DFT results

* Ca2SiS4 [Pnma]: the study of doping limits (r2SCAN, against HSE06's band edges) depth of the n-type pinning level below the bottom of the conduction band 0.97 eV, p-type Fermi-level pinning energy above the valence-band maximum 0.18 eV
* TlGa5O6H6F12 [P-1, #2]: derived from HSE06, and from the study of self-trapping (r2SCAN, with the carrier's self-interaction removed), with any spin-orbit correction computed conduction band minimum relative to the small hole polaron level, with any spin-orbit correction to Eg 1.24 eV
* Li6Nb5SbF36 [P3]: r2SCAN+rVV10 net spin moment 0.00 μ_B/atom
* Al3Ga8Ca12Si12AsN36 [P1, #1], boron-on-silicon substitution: the study of a defect (r2SCAN, against HSE06's band edges) impurity formation energy for a Fermi level at the center of the band gap 1.30 eV